DFT results

crystal; space group; case; method; remark; result
bixbyite In2O3; Ia-3; Hf on In's site next to Zn on In's site, in its lowest form at each charge; HSE; not checked against measurements; "change in defect formation energy at -1.5% volumetric strain under hydrostatic deformation, charge state 0 -84 meV; change in defect formation energy at +1.5% volumetric strain under hydrostatic deformation, charge state 0 78 meV; ΔE_f at -2% biaxial strain in the (001) plane, lowest-energy defect orientation, q = 0 -144 meV; ΔE_f at +2% biaxial strain in the (001) plane, lowest-energy defect orientation, q = 0 78 meV; formation enthalpy change of the defect in charge state 0 with uniaxial loading along [110] to -1% strain, preferred orientation -33 meV; formation enthalpy change of the defect in charge state 0 with uniaxial loading along [110] to +1% strain, preferred orientation 12 meV"
Al-substituted polar orthorhombic Hf0.75Zr0.25O2 with Al on 6.25% of cation sites and 1.56% of the O sites vacant to compensate it; -; stress-free, one quasi-random Hf23Zr7Al2O63 cell; r2SCAN+rVV10; -; "volume per cation 33.03 Å³; d_polar, anion average, referenced to fluorite sites 0.240 Å"
the reaction CoH(PF3)4* → Co(PF3)4* + H* on Co/Si-terminated CoSi(100) precovered with 2.6 N(CH3)2 per nm²; -; 1.56 nm² cell; harmonic transition-state theory on r2SCAN+rVV10//rev-vdW-DF2; "the same calculation in rev-vdW-DF2 missed its lab check on clean surfaces' barriers; the slab's lower magnetic state isn't used; may be too fast, as any rise to the separated fragments isn't counted"; log10 of the reactive sticking coefficient at 300 °C, neglecting site blocking by the layer -2.6
alpha-gallium(III) oxide; -; copper incorporated on the gallium sublattice, neutral, 2 unpaired electrons, 1e20 defects/cm³; r2SCAN + T-matrix and Boltzmann transport; "this method missed its lab check; leaves out scattering by the defect's spin or reorientation"; "300 K lattice thermal conductivity k_⊥c 15.8 W/m·K; lattice thermal conductivity along the c axis at 300 K 16.7 W/m·K"